Compound & Space group & System & Method & Remark & Result \\
\hline
WO3 & Pm-3m & -0.5% biaxial strain in the (001) plane & DFT (PBE) & - & strain energy 1.820 meV/atom; average in-plane normal stress (+ tensile, − compressive) -3.399 GPa \\
SnSi3Ge4 & P3m1 & - & DFT (PBE) & - & E$_{form}$ 0.09 eV atom⁻¹ \\
Hf$_3$NbN$_4$ & R-3m & - & vdW-DF-cx & - & cell volume per atom 11.4 Å³/atom \\
GaP & - & sheet & DFT (PBE) & - & ionisation energy 5.33 eV \\
ZrPtS$_4$ & P2/m & +0.8% biaxial strain in the (100) plane & r²SCAN+D3(BJ)-ATM & - & cell volume per atom 21.1 Å³/atom \\
FeTaO$_4$ & Cmmm & - & hybrid DFT (HSE06) & not the ground state & net magnetic moment μ 0.83 μB per atom \\
2H-GaAs & - & - & DFT (PBEsol) & - & frequency of the lowest Γ-point optical mode (negative values denote imaginary frequencies) 53.85 1/cm \\
ordered AlP$_{0.5}$As$_{0.5}$ & P-4m2 & - & DFT (PBEsol) & - & theoretical min. direct gap 1.320 eV \\